[LAK on r2SCAN geometries] InGaZnO₄ (amorphous), In atom (bonded to 6 O; 3.67 Å from the defect) at an O vacancy (charge 0; the missing O was bonded to 1 In, 1 Ga and 2 Zn; nearest metals In at 1.7 Å, Zn at 1.9 Å, Zn at 2.1 Å, Ga at 2.6 Å and In at 3.3 Å) (remark: such values missed their lab check, which had only other elements; a learned potential made the glass): ¹¹⁵In NQCC (C_Q) = 210 MHz